Calculated properties

Task: estimate the r²SCAN result for Fe$_2$Pt$_3$Rh$_3$ (#47).
Answer: Fe 3d contribution to N(E$_F$) in states per eV per Fe atom 0.26, Rh 4d contribution to N(E$_F$) in states per eV per Rh atom 0.72 and Pt 5d contribution to N(E$_F$) in states per eV per Pt atom 0.44

Task: estimate the r²SCAN result for NiPdPt$_2$ (#166).
Answer: size of the Pd NMR quadrupolar coupling C$_Q$ 45.1 MHz and Pd NQR frequency ν$_{NQR}$ (highest line) 13.5 MHz